{"compound": "Hf2MoSi2", "space_group": "P4/mbm", "method": "GGA-PBEsol", "bulk modulus B0 [GPa]": 184}
{"compound": "(110) CaBi surface", "space_group": "P4/mmm", "system": "film thickness 10.5 Å", "method": "r²SCAN+D3(BJ)", "workfunction [eV]": 3.35}